hexagonal CCuNb2 (P6_3/mmc, no. 194), neutral vacant C site, 32 atoms/cell by r2SCAN+D3(BJ)-ATM -> average DOS within approximately ±0.4 eV of the Fermi level 0.629 states/eV per atom